IrRh3 (space group I4/mmm), (100) surface, 7.6 Å film; MS-B86bl; density of states N(E) averaged over approximately E_F ± 0.2 eV 1.800 states/eV per atom
Nb4W5 (space group I4/mmm, tetragonal); HISS; density of states N(E) averaged over approximately E_F ± 0.2 eV 0.536 states/eV per atom
Fe2PtNi4 (space group Cm, monoclinic); PBEsol; density of states N(E) averaged over approximately E_F ± 0.2 eV 1.031 states/eV per atom; spin polarisation in the vicinity of the Fermi level -61.66 %; largest local spin magnetic moment μ_spin 2.793 μB
TaW2Mo8(110) surface (space group C2/m, monoclinic), 8.3 Å film; r2SCAN+SOC; density of states N(E) averaged over approximately E_F ± 0.2 eV 0.832 states/eV per atom
TiMo6(001) surface (space group Fmmm, orthorhombic), 15.4 Å film; PBEsol; density of states N(E) averaged over approximately E_F ± 0.2 eV 0.807 states/eV per atom
Y4AuAl3 (space group P4/mmm, tetragonal); r2SCAN; density of states N(E) averaged over approximately E_F ± 0.2 eV 0.588 states/eV per atom
MgZrNi2(110) surface (space group Fm-3m, cubic), 8.7 Å film; LDA; density of states N(E) averaged over approximately E_F ± 0.2 eV 0.718 states/eV per atom
Pd2AuTe6(11-20) surface (space group P-31m, trigonal), 14.2 Å film; PBEsol; density of states N(E) averaged over approximately E_F ± 0.2 eV 0.360 states/eV per atom
Rh3Al(100) surface (space group I4/mmm, tetragonal), 5.7 Å film; r2SCAN; density of states N(E) averaged over approximately E_F ± 0.2 eV 1.090 states/eV per atom
Pd5Sn(010) surface (space group C2/m, monoclinic), 8.0 Å film; PBEsol; density of states N(E) averaged over approximately E_F ± 0.2 eV 0.836 states/eV per atom
NaCrF6 (space group Fm-3m), (001) surface, 8.1 Å film; LDA; density of states N(E) averaged over approximately E_F ± 0.2 eV 0.966 states/eV per atom; spin polarisation in the vicinity of the Fermi level 100 %; largest local spin magnetic moment μ_spin 0.923 μB
Hf2Co6B, film, in (111) orientation,, about 9 Å thick (on the ordered crystal's own axes), with Ir for the outermost Co; r2SCAN; density of states N(E) averaged over approximately E_F ± 0.2 eV 0.611 states/eV per atom; spin polarisation in the vicinity of the Fermi level -36.58 %; largest local spin magnetic moment μ_spin 1.083 μB
Pd6Au5Al(001) surface (space group Immm, orthorhombic), 18.7 Å film; BEEF-vdW; density of states N(E) averaged over approximately E_F ± 0.2 eV 0.313 states/eV per atom
Hf3C2 (space group R-3m, rhombohedral); r2SCAN; density of states N(E) averaged over approximately E_F ± 0.2 eV 0.471 states/eV per atom
Fe5Co3Pd2(101) surface (space group P4/mmm, tetragonal), 10.8 Å film; r2SCAN; density of states N(E) averaged over approximately E_F ± 0.2 eV 0.431 states/eV per atom; spin polarisation in the vicinity of the Fermi level -38.97 %; largest local spin magnetic moment μ_spin 3.363 μB
Zr2NbIn(110) surface (space group P4/mmm, tetragonal), 5.0 Å film; HSE12s+SOC; density of states N(E) averaged over approximately E_F ± 0.2 eV 1.040 states/eV per atom
LaCoC2(010) surface (space group Amm2, orthorhombic), 11.3 Å film; r2SCAN+rVV10; density of states N(E) averaged over approximately E_F ± 0.2 eV 0.267 states/eV per atom
LaPtGe3(100) surface (space group P2/m, monoclinic), 17.0 Å film; r2SCAN; density of states N(E) averaged over approximately E_F ± 0.2 eV 0.360 states/eV per atom
CrB-type MnB; HSE06; density of states N(E) averaged over approximately E_F ± 0.2 eV 0.254 states/eV per atom; spin polarisation in the vicinity of the Fermi level -11.67 %; largest local spin magnetic moment μ_spin 2.879 μB
YZr2N3(001) surface (space group I4/mmm, tetragonal), 20.9 Å film; LDA; density of states N(E) averaged over approximately E_F ± 0.2 eV 0.237 states/eV per atom
Ta2W4Mo (space group Cm, monoclinic); r2SCAN+SOC; density of states N(E) averaged over approximately E_F ± 0.2 eV 0.369 states/eV per atom
V3Mn2Co(110) surface (space group P4/mmm, tetragonal), 8.1 Å film; GAM (remark: doubtful); density of states N(E) averaged over approximately E_F ± 0.2 eV 1.168 states/eV per atom; spin polarisation in the vicinity of the Fermi level -14.35 %; largest local spin magnetic moment μ_spin 2.446 μB
CsVSe2(100) surface (space group C2/c, monoclinic), 10.5 Å film; r2SCAN; density of states N(E) averaged over approximately E_F ± 0.2 eV 0.451 states/eV per atom; spin polarisation in the vicinity of the Fermi level 99.97 %; largest local spin magnetic moment μ_spin 2.042 μB
ScTi2Ga4 (space group I4/mmm); r2SCAN+SOC; density of states N(E) averaged over approximately E_F ± 0.2 eV 0.700 states/eV per atom
La3Co2Si2N3(100) surface (space group I4/mmm, tetragonal), 3.8 Å film; HSE06 (remark: doubtful); density of states N(E) averaged over approximately E_F ± 0.2 eV 0.229 states/eV per atom
IrCo2Al4(0001) surface (space group R-3m, rhombohedral), 19.4 Å film; PBEsol; density of states N(E) averaged over approximately E_F ± 0.2 eV 0.591 states/eV per atom
NiGa2Al (space group Cmcm, orthorhombic); r2SCAN; density of states N(E) averaged over approximately E_F ± 0.2 eV 0.237 states/eV per atom
Ti3Ir2Ge3 (space group P-62m, hexagonal); PBEsol; density of states N(E) averaged over approximately E_F ± 0.2 eV 0.739 states/eV per atom
Cs4CaF5(001) surface (space group I4/m, tetragonal), 9.0 Å film; LDA; density of states N(E) averaged over approximately E_F ± 0.2 eV 0.224 states/eV per atom
NbCu2(10-10) surface (space group P6/mmm, hexagonal), 11.0 Å film; r2SCAN; density of states N(E) averaged over approximately E_F ± 0.2 eV 0.654 states/eV per atom
RhNi3(100) surface (space group I4/mmm, tetragonal), 5.3 Å film; r2SCAN; density of states N(E) averaged over approximately E_F ± 0.2 eV 1.321 states/eV per atom; spin polarisation in the vicinity of the Fermi level -72.33 %; largest local spin magnetic moment μ_spin 1.072 μB
Sr3Ca4Zn(110) surface (space group P4/mmm, tetragonal), 8.2 Å film; HSE06; density of states N(E) averaged over approximately E_F ± 0.2 eV 0.997 states/eV per atom